compound; space group; case; theory; remark; E_form [eV]
ScTi2Ir9; P4/mmm; neutral Ti_Sc, 48 atoms per supercell, pure elements as reference; hybrid DFT (HSE06); doubtful: it includes the strain energy of another functional's geometry; -0.60